Calculated properties

Compound	Theory	ion-clamped dielectric constant	Optical refractive index	Birefringence Δn	Normal-incidence reflectivity from ε_∞	Electronic polarisability [Å³ per formula unit]
beta-Zr2N2S	hybrid DFT (HSE06)	7.97	2.82	0.007	0.227	12.2